At the HSE06+D3 level, F6H8N2Ti (P-3m1) (remark: doubtful: two programs disagree under rev-vdW-DF2) shows a longest distance from F to its first shell of neighbours of 2.414 Å.